## a shorted capacitor of polar (Pca21) Hf0.5Zr0.5O2 (001) between Ti-ended TiN(111) electrodes, 8 cation planes thick, ordered alloy, rock-salt TiN strained to fit the film, abrupt single-domain model, polarization counted from cubic fluorite, with 1/2 N added for each outermost cation at its top interface, polarized away from the top interface
RPBE on r2SCAN+rVV10 geometries results
remark: not checked against measurements; the film became distorted at an interface
electric field in the film perpendicular to the interfaces (positive in the polarisation direction): -4.5 MV/cm